First-principles data

According to r2SCAN meta-GGA, N on O's site next to Si on Ga's site in InGaZnO4 (space group P2/m) (Ga and Zn ordered in rows, charge +1, C1 symmetry, local vibrational mode: the highest of 4, mainly a stretch of O-Si) (remark: its lab check passed, but had no case like this) has a harmonic wavenumber of 885 cm-1, a harmonic wavenumber (³⁰Si in place of ²⁸Si at the defect's Si) of 873 cm-1 and a harmonic wavenumber (¹⁸O in place of ¹⁶O at an O 1.64 Å from the defect's Si) of 863 cm-1.

At the r²SCAN+rVV10 level, InMe3 adsorbed on Si(111), with one H on each top Si atom (coverage 0.87 × 10¹⁴ cm⁻², molecular state) shows a deformation energy of the surface of 0.01 eV, a deformation energy of the adsorbate of 0.01 eV, an interaction energy of the deformed adsorbate and surface of -0.42 eV and a nonlocal dispersion term of the adsorption energy of -0.25 eV.

According to PBEsol ΔSCF on r²SCAN+rVV10 geometries, a C atom (in C3H8AlO2; bonded to H, O and 2 C) of the adsorbed product of the step O-AlMe(OiPr)* + H2O → O-Al(OH)(OiPr)* + CH4 (earlier: AlMe2(OiPr) monomer binds at O-H and loses Me as CH4) on hydroxylated alpha-phase Al2O3 (0001) with 15.3 × 10¹⁴ bridging OH groups per cm² (surface coverage 0.73 nm⁻²) (remark: its lab check passed, but had no case like this; the product may have lower forms) has a core-level C 1s binding energy (from the vacuum level of the adsorbate-free surface, calibrated to one measured line) of 290.55 eV.

At the RPBE//r²SCAN+rVV10 level, the reaction N(surface) + 3 HF(g) → 3 F(surface) + NH3(g) on initially bare TiN(100), after replacing 8.4 N per nm² by 3 F each (0.71 nm² cell) (remark: not checked against measurements; a rebuilt layer, which a real surface needn't reach) shows a mean reaction energy (from zero up to this coverage) of -2.52 eV and a mean reaction energy (from 5.6 per nm² up to this coverage) of -1.84 eV.

At the HSE06 on r²SCAN+rVV10 geometries level, Hf0.5Zr0.5O2 + 6.25 at.% Y (cation basis), orthorhombic Pbca, antipolar, with 1.56% of O sites empty to balance the dopant charge (in-plane cell vectors of the polar phase's (001) plane scaled by -1% biaxial strain, own orientation of lowest energy, one special quasi-random Hf15Zr15Y2O63 cell) (remark: not checked against measurements) shows a highest filled level relative to the polar Pca21 film's (aligned at the anions) of -0.10 eV and a lowest empty level relative to the polar Pca21 film's (aligned at the anions) of 0.02 eV.

At the ωB97M-V//ωB97X-D3(BJ) level, the gas-phase dissociation SiF4(NMe3) → SiF4 + NMe3 (remark: not checked against measurements) shows a bond dissociation energy at 0 K of 0.53 eV.

At the RPBE//rev-vdW-DF2 level, the reaction Ru(acac)* → Ru* + acac* on Ru(10-15) (acac: acetylacetonate) shows an activation barrier from the adsorbed reactant of 0.48 eV.

At the rev-vdW-DF2 level, AsH3 on Mo(110) precovered with 0.5 ML O in threefold hollow sites, (2×1) cell (coverage 0.89 per nm², reacted: split into AsH (on Mo) and 2 × H (on Mo), 2 As-H bonds opened) (remark: not checked against measurements; other products may be lower) shows a reactive adsorption energy from the gas (negative if exothermic) of -1.88 eV.

At the DFT (PBEsol) level, Ru on B's site in cubic BAs (space group F-43m) (charge +1) (remark: from a small supercell, whose images affect the defect strongly) shows a distance from Ru to As (the 4 nearest As) of 2.28 Å and a stretching force constant between Ru and As (the 4 nearest As) of 15.4 eV/Å².

According to rev-vdW-DF2//r²SCAN+rVV10, the reaction N-H* + Hf(OtBu)4 → N-Hf(OtBu)3* + tBuOH (first ligand exchange) on β-Si3N4(0001), surface coverage 6.0 NH2 nm⁻² and 6.0 NH nm⁻² (periodic surface cell, 1.50 nm²) (remark: r2SCAN+rVV10 missed its lab check on barriers) has an activation barrier (from the adsorbed state) of 0.99 eV, a transition-state energy (relative to the separated reactants) of 0.22 eV, a reverse barrier (from the adsorbed products) of 0.38 eV and an overall barrier (largest rise from any state to a later one, desorption included) of 0.99 eV.

According to r2SCAN meta-GGA, Co at the Cu(111)/TiN(111) coincidence interface with N-terminated TiN (substitutional solute on the Cu sublattice at 0.8 Å from the interfacial plane, 0.66 nm² per solute, 4:3 supercell matching, rotation 30°, in-plane strain in TiN of -2.4% and -2.4%) (remark: not checked against measurements; an idealized interface, with no sites tried inside the TiN) has a segregation energy from a substitutional site in bulk Cu (negative if bound) of -0.29 eV.

At the binary-encounter-Bethe (BEB) theory on Hartree-Fock orbitals with an ωB97M-V threshold level, gaseous CdI2 (name: cadmium diiodide) (remark: not checked against measurements) shows an electron-impact ionization rate coefficient (Maxwellian electrons, kT = 2 eV) of 8e-16 m³/s, an electron-impact ionization rate coefficient (Maxwellian electrons, kT = 3 eV) of 5.7e-15 m³/s, an electron-impact ionization rate coefficient (Maxwellian electrons, kT = 5 eV) of 3.1e-14 m³/s and an electron-impact ionization rate coefficient (Maxwellian electrons, kT = 10 eV) of 1.3e-13 m³/s.

At the r²SCAN-D4//ωB97M-V level, the gas-phase reaction Sc(NEtMe)3 + H2O → Sc(NEtMe)2(OH) + HNEtMe (remark: not checked against measurements; the saddle lies below the separated products; the reactants first form a complex; the barrier from the reactants' complex may be much higher) shows an activation enthalpy at 298 K (one step, from separated reactants) of -94.2 kJ/mol.

According to harmonic transition-state theory on r²SCAN+rVV10//rev-vdW-DF2, scission of surface-bound CH3CH(CH3)NCH(O)CHNCH(CH3)CH3 into surface-bound CH3CH(CH3)NCHCHO and CH3CH(CH3)N on Ni(111) (remark: the same calculation in rev-vdW-DF2 missed its lab check on barriers) has a log10 of the forward rate constant in s⁻¹ (200 °C) of 6.5, a log10 of the forward rate constant in s⁻¹ (300 °C) of 7.7, a log10 of the forward rate constant in s⁻¹ (400 °C) of 8.6 and a log10 of the backward rate constant in s⁻¹ (300 °C, per site at unit coverages) of -2.0.

At the PBEsol ΔSCF on r²SCAN+rVV10 geometries level, a C atom (in CH3; bonded to 3 H, and to Zn of the surface) of reacted InMe3 (split into C2H6In (on O) and CH3 (on Zn)) on hydroxylated wurtzite ZnO(0001) (5.6 bridging OH/nm²) (surface coverage 0.92 nm⁻²) (remark: its lab check passed, but had no case like this; the slab has an unscreened polarization field; the slab's own field lowers the top's lines by roughly 0.2 eV against the substrate's; other products may be lower) shows a core-level C 1s binding energy (from the vacuum level of the adsorbate-free surface, calibrated to one measured line) of 286.30 eV.

At the PBE0-D3(BJ)//ωB97X-D3(BJ) level, the gas-phase dissociative electron attachment e⁻ + PH(tBu) → PH⁻ + tBu (remark: not checked against measurements) shows a thermochemical threshold energy at 0 K of 1.52 eV.